DFT results

Formula  System  Functional  Remark  Result
InSbS3(001)/ZrS2(0001) heterointerface  -  r²SCAN+rVV10 with HSE06 band edges  -  ΔEv (film relative to the substrate) 0.30 eV; ΔEc (film relative to the substrate) 0.78 eV
Mo3Ge(110)/NiS(02-21) interface  -  r²SCAN+rVV10  -  work of separation 3.94 J/m2; shortest interfacial contact distance 2.28 Å; ΔΦ (film relative to the substrate) -1.12 eV
C2/m Al2O3(100) on Fm-3m Pt(100)  -  r²SCAN+rVV10  this method missed its lab check  optical dielectric constant of the film along the surface normal 3.02
t-HfO2(001) (distorted by relaxation)/TiC(100) interface  -  r²SCAN+rVV10  this method missed its lab check  optical dielectric constant of the film along the surface normal 4.60
C54-TiSi2(111)/Si(001) interface with interstitial Cl  1.12×10¹⁴ per cm²  r2SCAN meta-GGA  another sort of site lies lower; a lone dopant may differ; an idealized interface; this method failed its lab check  Schottky barrier height for electrons 0.39 eV; Schottky barrier height to p-type material, φBp 0.39 eV
Sc3InN(100) contact to CdTe(110)  -  r²SCAN+rVV10 with HSE06 band edges  this method failed a lab check: a barrier's change between two metals on one substrate  Schottky barrier height for electrons -0.39 eV; Schottky barrier height for holes 1.68 eV
Zr2Si on F-terminated diamond(110)  -  r²SCAN with HSE06 band edges  this method failed its lab check  Schottky barrier height for electrons 0.85 eV; Schottky barrier height for holes 4.45 eV
Zn(0001)–LiNbO3(11−20) interface  -  r²SCAN+rVV10  this method failed a lab check: a work of adhesion's change between two substrates  work of separation 0.51 J/m2; work of adhesion (lesser of the work of separation and twice the metal surface energy) 0.51 J/m2; Young–Dupré contact angle 97 degrees
amorphous Al0.7P0.3O1.8 on InAs  -  dielectric-dependent PBE0  a learned potential made the glass; this method failed its lab check  theoretical gate dielectric bandgap 8.593 eV
SrMnO3(110)/CsH(110) heterointerface  -  r²SCAN+rVV10 with HSE06 band edges  -  ΔEv (film relative to the substrate) -1.68 eV; ΔEc (film relative to the substrate) -2.95 eV
body-centered cubic W(110)/Cu3NbSe4(100) interface  -  r²SCAN+rVV10  -  shortest interfacial contact distance 2.55 Å; interface dipole (ID) -0.17 eV
AlF3(10-14)/TiAl(101) interface  -  r²SCAN+rVV10  this method missed its lab check  optical dielectric constant of the film along the surface normal 1.98
CaSi on ZnTe(001)  -  r²SCAN with HSE06 band edges  this method failed a lab check: a barrier's change between two contacts on one III–V crystal; this method failed a lab check: a barrier's change between two nitrides or other such compounds on Si or Ge  Schottky barrier height for electrons 0.64 eV; Schottky barrier height for holes 1.32 eV
TiZn3 on ZnO(000-1)  -  r2SCAN meta-GGA  -  specific interfacial energy -0.69 J/m2
Ni3Sn4(001)/CsH(100) interface  -  r²SCAN+rVV10  this method failed a lab check: work of separation  work of separation 0.74 J/m2
DyH2(111)/Fe2B(101) interface  -  r²SCAN+rVV10  -  work of separation 2.62 J/m2; shortest interfacial contact distance 1.71 Å; ΔΦ (film relative to the substrate) -1.33 eV
Ag2BaGeS4(001)/Xe(100) interface  -  r²SCAN+rVV10  -  work of separation 0.13 J/m2; shortest interfacial contact distance 3.88 Å; interface dipole (ID) 0.17 eV
a-P0.8Al0.2O1.67N0.42/GaN interface  -  r2SCAN meta-GGA  a learned potential made the glass  ρ (insulator) 2.141 g cm⁻³; insulator ε∞ 2.234
HfRu(111) contact to RbDyS2(10-14)  -  r²SCAN+rVV10 with HSE06 band edges  this method failed a lab check: a barrier's change between two metals on one substrate; 4f levels left out  Schottky barrier height for electrons 0.38 eV; Schottky barrier height for holes 2.76 eV
Y2C on Si(111)  -  r²SCAN with HSE06 band edges  this method failed its lab check  Schottky barrier height for electrons 0.32 eV; Schottky barrier height for holes 0.80 eV
Cu(001)–Ta-terminated tungsten carbide-type TaN(0001) interface  -  r²SCAN+rVV10  -  work of separation 4.73 J/m2; work of adhesion (lesser of the work of separation and twice the metal surface energy) 4.04 J/m2; Young–Dupré contact angle 0 degrees; film–substrate separation 2.16 Å
ZnGa2O4(110)/ZnSe(110) heterointerface  -  r²SCAN+rVV10 with HSE06 band edges  -  ΔEv (film relative to the substrate) -2.51 eV; ΔEc (film relative to the substrate) -0.44 eV
Nb(110)–polar orthorhombic hafnia-type ZrO2(100) interface  -  r²SCAN+rVV10 with HSE06 band edges  -  Schottky barrier height for electrons 1.24 eV
CaGeN2(110)/BiF3(101) heterointerface  -  r²SCAN+rVV10 with HSE06 band edges  -  ΔEv (film relative to the substrate) 3.30 eV
NaI(110)/Ba3V2O8(01-12) interface  -  r²SCAN+rVV10  -  work of separation 0.56 J/m2; shortest interfacial contact distance 2.21 Å; interface dipole (ID) 0.68 eV
NbGe2 on InP(001)  -  r²SCAN with HSE06 band edges  this method failed a lab check: a barrier's change between two contacts on one III–V crystal; this method failed a lab check: a barrier's change between two nitrides or other such compounds on Si or Ge  Schottky barrier height for electrons 0.45 eV; Schottky barrier height for holes 0.89 eV
Zr(0001) on PbWO4(101) (scheelite structure)  -  r²SCAN+rVV10 with HSE06 band edges  the interface didn't stay intact  Schottky barrier height for electrons 1.12 eV
a-Ba0.6Si0.4O1.4/4H-SiC interface  -  r2SCAN meta-GGA  a learned potential made the glass  ρ (insulator) 4.398 g cm⁻³; insulator ε∞ 2.859
α-FeSi2 on Si(110), with Li segregated at the interface  -  r²SCAN with HSE06 band edges  this method failed its lab check  Schottky barrier height for electrons 0.38 eV; Schottky barrier height for holes 0.74 eV
VIr3 on 6H-SiC(000-1)  -  r2SCAN meta-GGA  -  specific interfacial energy 1.13 J/m2
Sb2Se3(100)/Ba3As2O8(01-12) heterointerface  -  r²SCAN+rVV10 with HSE06 band edges  -  ΔEv (film relative to the substrate) 2.59 eV; ΔEc (film relative to the substrate) -2.33 eV
In0.125Ga0.875As0.1875P0.8125/GaP on GaP(001)  -  HSE06 + spin-orbit coupling  -  ΔEc (second layer relative to the first layer) 0.050 eV; ΔEv (first layer relative to the second layer) 0.241 eV; theoretical Eg(first layer) 1.926 eV; theoretical Eg(second layer) 2.218 eV